First-principles data

## ZnFeLa2C (P4/mmm), nickel incorporated on the zinc sublattice, on 1 of 6 sublattice sites
HSE06 hybrid DFT results
remark: doubtful: the cells may be in different spin or electronic states, so their differences needn't come from the stated change
substitutional energy: -6.95 eV

## CoGaSn (F-43m), Pb substituting for Ga, 1 in 8
DFT (PBEsol) results
substitutional energy: 1.23 eV

## Ga3IrMg3Ge2 (P31m), aluminum incorporated on the germanium sublattice, on 1 of 6 sublattice sites
vdW-DF2 results
remark: doubtful: it includes the strain energy of another functional's geometry
substitutional energy: -0.07 eV

## AgInSeTe (R3m), S substituting for Te, 1 in 7
vdW-DF-cx results
remark: doubtful: it includes the strain energy of another functional's geometry
substitutional energy: -0.80 eV